{"formula": "zinc-blende gallium(III) arsenide", "sg": "F-43m", "case": "antisite gallium on the arsenic sublattice (GaAs), charge -1, spin 1/2, about C3v symmetry, nucleus: As with 4 Ga at 2.45 Å, 7.96 Å from the atom with the most spin, mean of 3 alike", "xc": "DD-PBE0 on HSE06 geometries", "remark": "rough, as it's sensitive to the k-mesh", "C_Q(⁷⁵As) [MHz]": -6.44}